the reaction TiCpCl3* → TiCpCl2* + Cl* on Al-terminated γ-TiAl(110) precovered with 3.7 CH3CH(CH2)CH3 per nm² (1.37 nm² cell) was studied in rev-vdW-DF2 (remark: the barrier may be too high, as the path starts above the reactants' lowest state; the surface itself rearranges; the layer rearranges into a higher form than its reference, and a lower one may exist; may include a further rebuilding of the surface), where its Ti-Cl bond length in the transition state (breaking bond) equals 3.21 Å, its modulus of the imaginary harmonic frequency of the transition structure on a rigid slab equals 59 cm-1, its net Bader charge of the adsorbate at the transition state equals -0.78 e and its ZPE correction to Ea,fwd equals -0.04 eV.

the reaction TiCl* → Ti* + Cl* on Al-terminated Al3Ti(110) precovered with 10.7 C per nm² (1.4 nm² cell) was studied in rev-vdW-DF2 (remark: the layer has a lower arrangement that the search missed; the surface itself rearranges; may include a further rebuilding of the surface), where its Ti-Cl bond length in the transition state (breaking bond) equals 3.87 Å, its modulus of the imaginary harmonic frequency of the transition structure on a rigid slab equals 52 cm-1 and its ZPE correction to Ea,fwd equals 0.00 eV.